Calculated properties

According to DFT (r2SCAN), Mn2Pd8As (space group P4/mmm, tetragonal) has an average Mn Bader charge of 0.97 e, an average Pd Bader charge of -0.27 e and an average As Bader charge of 0.22 e.
According to DFT (r2SCAN), Sc2SiC (space group C2/c, monoclinic) has an average Sc Bader charge of 1.65 e, an average Si Bader charge of -1.12 e and an average C Bader charge of -2.19 e.
At the DFT (r2SCAN) level, HfNb2Zn (space group P4/mmm, tetragonal) shows an average Hf Bader charge of 1.04 e, an average Nb Bader charge of -0.05 e and an average Zn Bader charge of -0.94 e.
At the r²SCAN+rVV10 level, Cs3Ag2BaBr9 (space group P-3m1) shows a CIELAB lightness L* of 29, a CIELAB a* of 28, a colour coordinate b* of 9 and a chroma C* of 30.
At the DFT (r2SCAN) level, Sr2(AsO4)Br (space group Pbcm) shows an E_form of -2.54 eV per atom.
According to r²SCAN+U, CuHg2NiF8 (space group P-1, triclinic) has an average electron effective mass of 0.60 m_e.
At the r²SCAN + spin-orbit coupling level, C5H5O4Cl (space group P-1, triclinic) shows a hole-band spin splitting of 0.00 meV, a coefficient α of the SOC-induced valence-band spin splitting of 0.00 eV Å, a spin-splitting energy ΔE (CB) of 0.00 meV and a linear spin-splitting coefficient of the conduction band of 0.00 eV Å.
At the DFT (r2SCAN) level, K3PaO4 (space group Cmmm, orthorhombic) shows a cell volume per atom of 18.2 Å³ per atom.
At the DFT (r2SCAN) level, Rh2SbAs (space group Pmn21) shows a bulk modulus K of 159 GPa.
At the DFT (r2SCAN) level, ScHfZr4Ge4 (space group P4/m, tetragonal) shows a number of electrons in occupied 3d states per Sc atom of 1.8, a centre of gravity of the occupied Sc 3d states with respect to the Fermi energy of -1.38 eV, a number of electrons in occupied 5d states per Hf atom of 3.0, a centre of gravity of the occupied Hf 5d states with respect to the Fermi energy of -1.59 eV, a number of electrons in occupied 4d states per Zr atom of 3.1 and a centre of gravity of the occupied Zr 4d states with respect to the Fermi energy of -1.90 eV.
According to hybrid DFT (HSE06), Sr2YPaN4 (space group P2/m) has a theoretical smallest valence-to-conduction band separation at the same k-point of 1.91 eV, a theoretical Eg^SOC of 1.63 eV and a theoretical lowest direct energy gap with spin–orbit effects of 1.74 eV.
According to DFT (r2SCAN), SrPt2In7 (space group I4/mmm, tetragonal) has a Bader volume averaged over Sr sites of 19.2 Å3, a Bader volume averaged over Pt sites of 25.8 Å3 and a Bader volume averaged over In sites of 25.0 Å3.
According to DFT (r2SCAN), Th2ZrB6C3 (space group P6/mmm, hexagonal) has a ρλ figure of merit along the worst transport axis of 24.2 ×10⁻¹⁶ Ω m².
At the DFT (r2SCAN) level, Na2UO4 (sodium monouranate) (space group Cmmm, orthorhombic) shows a formation energy relative to the convex hull of 56 meV per atom, an atomization energy per atom of 5.47 eV per atom, a density of 5.11 g/cm³ and a formation enthalpy with spin-orbit coupling of -2.792 eV per atom. When it is measured, the density is 5.71 g/cm³ (orthorhombic). When Na2UO4 (α, Pbam) is measured, the formation enthalpy is -1897.7 kJ/mol (298 K, recommended average of five determinations, solution calorimetry).
At the DFT (r2SCAN) level, Sm2O2Se (space group P-3m1) (remark: 4f levels left out) shows a first-order pressure coefficient of the electronic gap of 14.7 meV/GPa, a theoretical slope of Eg versus the natural logarithm of volume of -1.67 eV, a theoretical V(∂Eg^dir/∂V) of -3.23 eV and a B of 114 GPa.
According to r²SCAN + spin-orbit coupling, BaCl2 (space group P-62m) has a depth of the split-off band below the valence-band maximum of 0.18 eV, a hole-band spin splitting of 0.00 meV and a spin-splitting energy ΔE (CB) of 0.00 meV.
At the r²SCAN+U shifted to the HSE06 gap level, Na2NiCl2F2 (space group C2/m, monoclinic) shows an E_onset (direct absorption, α = 1/μm) of 5.27 eV, a theoretical offset of the absorption onset above the band gap of 0.59 eV, an E_onset (direct absorption, α = 10/μm) of 5.61 eV, a coefficient of direct absorption for 589 nm light of 0.00 per μm and a maximum theoretical PV efficiency for a 0.5-micrometer-thick absorber (direct absorption only) of 0.0 %.
At the DFT (r2SCAN) level, RbBe4(BO3)3 (space group Pnma, orthorhombic) shows a splitting of the top two valence bands of 0.00 eV.
At the DFT (r2SCAN) level, Ba2Cu6GaSi (space group R-3m, rhombohedral) shows a Bader volume averaged over Ba sites of 26.5 Å3, a Bader volume averaged over Cu sites of 17.0 Å3, a Bader volume averaged over Ga sites of 21.3 Å3 and a Bader volume averaged over Si sites of 17.5 Å3.
At the DFT (r2SCAN) level, Y2Ni4ZnGa3 (space group P-4m2, tetragonal) shows a bulk modulus K of 118 GPa.
At the DFT (r2SCAN) level, ZrRhZn (space group P-62m, hexagonal) shows an unscreened Drude plasma frequency ħω_p of 3.12 eV, a smallest principal Drude plasma energy ħω_p of 2.83 eV, a position of the lowest plasmon resonance of 13.76 eV, a solar absorptivity of the opaque material of 41 %, a daylight transmittance of a 10 nm film of 22 % and a spectral width of the indefinite-permittivity range of 0.00 eV.
At the r²SCAN+rVV10 level, C18H18Cu3N18Na2O6 (space group P-1, triclinic) shows an average electron effective mass of 34.00 m_e.
According to DFT (r2SCAN), TaNiRh2 (space group P4/mmm, tetragonal) has a Ni spin moment magnitude (with SOC) of 0.48 Bohr magnetons, a Rh spin moment magnitude (with SOC) of 0.20 Bohr magnetons and a total spin magnetic moment with spin-orbit coupling of 0.68 μB per formula unit.
According to DFT (r2SCAN), PbHfS3 (space group Pnma, orthorhombic) has a splitting of the top two valence bands of 0.00 eV.